DFT results

Ag<sub>2</sub>Br<sub>4</sub>Pb (C2/m), +0.75% biaxial strain in the (010) plane
functional: GFN1-xTB (tight binding)
remark: doubtful: it relaxed to a cell whose proportions differ from the given one's by over 8%
lowest optical phonon at the zone centre (negative if imaginary): 30.04 cm⁻¹

AuLiNi<sub>6</sub>Pt<sub>4</sub> (I4/mmm), on the lattice of Pt4Pd6LiAu
functional: GGA-PBEsol
net magnetic moment: 0.4 μB/atom